DFT results

| Crystal | Symmetry | Case | Theory | Result |
|---|---|---|---|---|
| 6H-CdI2 | P3m1 | electrons | HSE06 with spin–orbit coupling | thermopower S with 1e+18 carriers/cm³ at 300 K -517 μV K⁻¹; thermopower S with 1e+19 carriers/cm³ at 300 K -321 μV K⁻¹; thermopower S with 1e+20 carriers/cm³ at 300 K -138 μV K⁻¹; thermopower S with 1e+21 carriers/cm³ at 300 K -41 μV K⁻¹ |
| RuHBr4 | C2/c | - | r2SCAN+rVV10 shifted to the HSE06 gap | n(589 nm) 2.17 |